Computed values

CsAg3O2 [P-3m1] / PBE / mean high-frequency relative permittivity 4.075 / directionally averaged long-wavelength refractive index 2.019
4H-C / LDA / mean high-frequency relative permittivity 5.773 / directionally averaged long-wavelength refractive index 2.403 / birefringence (n_e − n_o) 0.044 [observed: C (diamond, Fd-3m): electronic permittivity = 5.7, refractive index = 2.417 (white light); C (graphite, P63/mmc): size of the birefringence = 0.5 (single crystal)]
PbCl2 [P42/mnm, no. 136] / PBE / mean high-frequency relative permittivity 4.015 / directionally averaged long-wavelength refractive index 2.004 / birefringence (n_e − n_o) 0.050 [observed: PbCl2 (Pnma): electronic permittivity = 4.5 (square of refractive index); PbCl2 (cotunnite, Pnma): refractive index = 2.2172 (at 589 nm, anisotropic crystal)]
HfS3 [P21/m, no. 11], +1.5% equibiaxial strain in (001) / PBE+D3(BJ) (remark: doubtful) / mean high-frequency relative permittivity 7.507 / directionally averaged long-wavelength refractive index 2.740
rock-salt AgCl [Fm-3m] / PBE+D3(BJ) / mean high-frequency relative permittivity 5.138 / directionally averaged long-wavelength refractive index 2.267 / birefringence (n_e − n_o) 0.000 [observed: electronic permittivity = 4 (NaCl type, infrared reflectivity oscillator fit), refractive index = 2 (rounded)]
GeZr2O6 [C222, no. 21] / PBE+U / mean high-frequency relative permittivity 2.760 / directionally averaged long-wavelength refractive index 1.661
cubic BaZrO3 [Pm-3m, no. 221], -2.4% axial strain in the [110] direction / PBEsol / mean high-frequency relative permittivity 4.950 [observed: unstrained BaZrO3 (Pm-3m): electronic permittivity = 4]
MgIn2HfO6 [P-3m1, no. 164], +2.25% axial strain in the [11-20] direction / r2SCAN+D3(BJ)-ATM / mean high-frequency relative permittivity 4.346 / directionally averaged long-wavelength refractive index 2.085